Simulation summary

ZrPt6Sn (P4/mmm) by vdW-DF3-opt1 -> density of states within about 0.4 eV of the Fermi level 0.318 states/eV per atom
AlC2SiTi4 (P-6m2), neutral point defect C_{i}, simulation box of 32 atoms by WC -> density of states within about 0.4 eV of the Fermi level 0.437 states/eV per atom
TiNbWO8 (Amm2), Ta substituting for Nb, 1 in 4 by HSE06 -> density of states within about 0.4 eV of the Fermi level 0.004 states/eV per atom, net spin moment of the cell 4 μB, largest spin moment on one atom 0.713 μB
AlCuMo2Ru4 (R-3m) by HSE06 -> density of states within about 0.4 eV of the Fermi level 0.156 states/eV per atom